DFT results

Calculations on Cd2GaBiO6 in R3 with GGA-PBEsol yield a VRH shear modulus G of 60.18 GPa, a Hill-averaged Young's modulus of 158.8 GPa, a C11 of 268.5 GPa, a C12 of 135.9 GPa, a C13 of 94.38 GPa and a C33 of 175.9 GPa.

Calculations on Hg₃SSe₂ in Cc, monoclinic with GGA-PBEsol yield a VRH shear modulus G of 14.68 GPa, a Hill-averaged Young's modulus of 40.40 GPa, a ν_VRH of 0.376, a speed of sound (longitudinal, polycrystalline) of 3.050 km s⁻¹, a vt (polycrystal) of 1.360 km s⁻¹ and a θD from elastic constants of 151.2 K.

Calculations on calcium magnesium silicide in Pnma, orthorhombic with r²SCAN yield a VRH shear modulus G of 44.03 GPa, a Hill-averaged Young's modulus of 103.8 GPa, a ν_VRH of 0.178, a speed of sound (longitudinal, polycrystalline) of 7.076 km s⁻¹ and a vt (polycrystal) of 4.427 km s⁻¹.

With EAM (force field), we obtain for MoTa₂W₃ in P4/mmm, tetragonal a VRH shear modulus G of 114.9 GPa, a Hill-averaged Young's modulus of 299.8 GPa, a C11 of 388.9 GPa, a C12 of 188.1 GPa, a C13 of 188.2 GPa and a C33 of 397.1 GPa.

With GGA-PBEsol, we obtain for In₃P₂Sb in P3m1, trigonal a VRH shear modulus G of 25.10 GPa, a Hill-averaged Young's modulus of 65.49 GPa, a C11 of 92.65 GPa, a C12 of 40.29 GPa, a C13 of 32.45 GPa and a C33 of 106.7 GPa.

With PET-OMAD-S (machine-learned potential), we obtain for KAlS₂ in R3̄m, rhombohedral a VRH shear modulus G of 35.69 GPa, a Hill-averaged Young's modulus of 88.05 GPa, a C11 of 107.0 GPa, a C12 of 34.02 GPa, a C13 of 25.83 GPa and a C33 of 110.3 GPa.

With MACE-MPA-0 (machine-learned potential), we obtain for AuIrO₂ in P6₃/mmc, hexagonal a VRH shear modulus G of 19.17 GPa, a Hill-averaged Young's modulus of 54.61 GPa, a C11 of 117.5 GPa, a C12 of 104.6 GPa, a C13 of 111.2 GPa and a C33 of 275.6 GPa.

With PET-OMAD-S (machine-learned potential), we obtain for K₂ZnSiS₄ in I4̄, tetragonal a VRH shear modulus G of 11.93 GPa, a Hill-averaged Young's modulus of 31.88 GPa, a C11 of 73.85 GPa, a C12 of 27.50 GPa, a C13 of 24.82 GPa and a C33 of 28.27 GPa.

Calculations on Co₂Pt₂Al in C2/m, monoclinic with MACE-MPA-0 (machine-learned potential) yield a VRH shear modulus G of 67.40 GPa, a Hill-averaged Young's modulus of 182.3 GPa, a ν_VRH of 0.352, a speed of sound (longitudinal, polycrystalline) of 4.746 km s⁻¹, a vt (polycrystal) of 2.266 km s⁻¹ and a θD from elastic constants of 318.4 K.

With GGA-PBEsol, we obtain for Cs₂CdTe₂ in Ibam, orthorhombic a VRH shear modulus G of 5.60 GPa, a Hill-averaged Young's modulus of 14.99 GPa, a ν_VRH of 0.338, a speed of sound (longitudinal, polycrystalline) of 2.191 km s⁻¹ and a vt (polycrystal) of 1.084 km s⁻¹.

Calculations on TiTaWMo in Cmm2, orthorhombic with PET-OMat-S (machine-learned potential) yield a VRH shear modulus G of 49.54 GPa, a Hill-averaged Young's modulus of 137.3 GPa, a ν_VRH of 0.386, a speed of sound (longitudinal, polycrystalline) of 4.572 km s⁻¹, a vt (polycrystal) of 1.971 km s⁻¹ and a θD from elastic constants of 260.1 K.

With PET-OMat-S (machine-learned potential), we obtain for HgZn5S4Se2 in P3m1 a VRH shear modulus G of 27.47 GPa, a Hill-averaged Young's modulus of 71.53 GPa, a C11 of 96.41 GPa, a C12 of 44.75 GPa, a C13 of 35.61 GPa and a C33 of 116.9 GPa.

With PET-MAD-S 1.6 (machine-learned potential), we obtain for CaCu2InS4 in I-42m a VRH shear modulus G of 16.27 GPa, a Hill-averaged Young's modulus of 44.65 GPa, a C11 of 136.4 GPa, a C12 of 59.36 GPa, a C13 of 50.44 GPa and a C33 of 46.08 GPa.

Calculations on Ca₂Pd₃Al in R3̄m, rhombohedral with MACE-MPA-0 (machine-learned potential) yield a VRH shear modulus G of 36.56 GPa, a Hill-averaged Young's modulus of 95.24 GPa, a C11 of 137.3 GPa, a C12 of 45.53 GPa, a C13 of 50.57 GPa and a C33 of 158.2 GPa.

Calculations on HfCo₃B in Pm3̄m, cubic with BEEF-vdW yield a VRH shear modulus G of 105.2 GPa, a Hill-averaged Young's modulus of 271.1 GPa, a C11 of 420.5 GPa, a C12 of 109.8 GPa, a C44 of 80.70 GPa and a ν_VRH of 0.288.

Calculations on LiCd₂GaS₄ in I4̄2m, tetragonal with SevenNet-0 (machine-learned potential) yield a VRH shear modulus G of 16.97 GPa, a Hill-averaged Young's modulus of 44.81 GPa, a C11 of 54.86 GPa, a C12 of 32.51 GPa, a C13 of 35.75 GPa and a C33 of 56.93 GPa.

Calculations on Na₂Li₂TiO₄ in C2/m, monoclinic with GGA-PBEsol yield a VRH shear modulus G of 50.95 GPa, a Hill-averaged Young's modulus of 125.7 GPa, a ν_VRH of 0.234, a speed of sound (longitudinal, polycrystalline) of 7.092 km s⁻¹ and a vt (polycrystal) of 4.181 km s⁻¹.

Calculations on KNaTeCl6 in P312 with PET-OMAD-S (machine-learned potential) yield a VRH shear modulus G of 3.00 GPa, a Hill-averaged Young's modulus of 8.17 GPa, a C11 of 19.20 GPa, a C12 of 12.27 GPa, a C13 of 7.54 GPa and a C33 of 8.89 GPa.

With MACE-MPA-0 (machine-learned potential), we obtain for Hg₄BeS₄Se in R3m, rhombohedral a VRH shear modulus G of 17.05 GPa, a Hill-averaged Young's modulus of 46.30 GPa, a C11 of 76.09 GPa, a C12 of 39.09 GPa, a C13 of 39.51 GPa and a C33 of 104.9 GPa.

With MACE-MPA-0+D3(BJ) (machine-learned potential), we obtain for TiSn₂S₃Se₃ in R3, rhombohedral a VRH shear modulus G of 17.50 GPa, a Hill-averaged Young's modulus of 43.61 GPa, a C11 of 99.90 GPa, a C12 of 36.19 GPa, a C13 of 14.00 GPa and a C33 of 19.12 GPa.

With PET-OMat-S (machine-learned potential), we obtain for Hf₂TiRh in P4/mmm, tetragonal a VRH shear modulus G of 47.03 GPa, a Hill-averaged Young's modulus of 126.1 GPa, a C11 of 182.8 GPa, a C12 of 115.9 GPa, a C13 of 107.1 GPa and a C33 of 163.8 GPa.

With GGA-PBEsol, we obtain for Pb5S3Se2 in R-3m a VRH shear modulus G of 31.75 GPa, a Hill-averaged Young's modulus of 80.41 GPa, a C11 of 97.73 GPa, a C12 of 29.72 GPa and a C13 of 44.69 GPa.

Calculations on Mg₄Te₃S in Cm, monoclinic with PET-MAD-S 1.6 (machine-learned potential) yield a VRH shear modulus G of 12.87 GPa, a Hill-averaged Young's modulus of 34.80 GPa, a largest normal-mode wavenumber at the simulation cell's Brillouin-zone center of 313.0 1/cm, an enthalpy of mixing ΔH_mix from the P63mc end members MgTe and MgS of 39.57 meV atom⁻¹, a ν_VRH of 0.352 and a speed of sound (longitudinal, polycrystalline) of 4.024 km s⁻¹.

Calculations on TaMoSi₂As₂ in P4mm, tetragonal with PET-OMAD-S (machine-learned potential) yield a VRH shear modulus G of 85.43 GPa, a Hill-averaged Young's modulus of 217.9 GPa, a C11 of 226.7 GPa, a C12 of 129.6 GPa, a C13 of 112.5 GPa and a C33 of 295.6 GPa.

In the lab, Na2S (Fm-3m) shows a C11 of 81.4 GPa (antifluorite), a C12 of 33.4 GPa (antifluorite) and a C44 of 21.3 GPa (antifluorite). With LDA, we obtain for antifluorite Na2S in Fm-3m a VRH shear modulus G of 20.15 GPa, a Hill-averaged Young's modulus of 50.40 GPa, a C11 of 61.05 GPa, a C12 of 20.02 GPa and a C44 of 19.91 GPa.

Calculations on Cd₄LaY in F4̄3m, cubic with PET-MAD-S 1.6 (machine-learned potential) yield a VRH shear modulus G of 41.68 GPa, a Hill-averaged Young's modulus of 101.0 GPa, a C11 of 117.4 GPa, a C12 of 28.67 GPa, a C44 of 39.98 GPa and a ν_VRH of 0.211.

Calculations on Cr2Pt3 in I4/mmm with PET-OMat-S (machine-learned potential) yield a VRH shear modulus G of 109.7 GPa, a Hill-averaged Young's modulus of 283.0 GPa, a C11 of 450.2 GPa, a C12 of 81.33 GPa, a C13 of 160.1 GPa and a C33 of 319.1 GPa.

Calculations on Mg₂SnTe₃ in Immm, orthorhombic with r²SCAN yield a VRH shear modulus G of 28.06 GPa, a Hill-averaged Young's modulus of 70.38 GPa, a ν_VRH of 0.254, a speed of sound (longitudinal, polycrystalline) of 3.997 km s⁻¹ and a vt (polycrystal) of 2.294 km s⁻¹.

Calculations on TlHfS₂Cl in P2₁/m, monoclinic with PET-OMAD-S (machine-learned potential) yield a VRH shear modulus G of 12.88 GPa, a Hill-averaged Young's modulus of 33.66 GPa, a ν_VRH of 0.306, a speed of sound (longitudinal, polycrystalline) of 2.710 km s⁻¹, a vt (polycrystal) of 1.432 km s⁻¹ and a θD from elastic constants of 161.9 K.

With MACE-MPA-0 (machine-learned potential), we obtain for Sc₂ZrZn in P4mm, tetragonal a VRH shear modulus G of 29.09 GPa, a Hill-averaged Young's modulus of 74.13 GPa, a C11 of 94.77 GPa, a C12 of 21.73 GPa, a C13 of 48.40 GPa and a C33 of 66.17 GPa.

With MACE-MPA-0 (machine-learned potential), we obtain for Ba₂Cu₃AgO₄ in C2/m, monoclinic a VRH shear modulus G of 16.71 GPa, a Hill-averaged Young's modulus of 45.83 GPa, a largest normal-mode wavenumber at the simulation cell's Brillouin-zone center of 564.4 1/cm, an enthalpy of mixing ΔH_mix from the I41/amd end members BaCu₂O₂ and BaAg₂O₂ of -2.005 meV atom⁻¹, a ν_VRH of 0.371 and a speed of sound (longitudinal, polycrystalline) of 3.680 km s⁻¹.

Calculations on Al4PAs2Sb in P-4m2 with r²SCAN yield a VRH shear modulus G of 42.49 GPa, a Hill-averaged Young's modulus of 106.9 GPa, a C11 of 139.3 GPa, a C12 of 28.27 GPa and a C13 of 53.95 GPa.